| Formula | Symmetry | Method | Remark | Energy of mixing from UPt5 and UNi5 in the F-43m structure [meV/atom] |
|---|---|---|---|---|
| UNiPt4 | F-43m | HISS | doubtful: it includes the strain energy of another functional's geometry | 211.5 |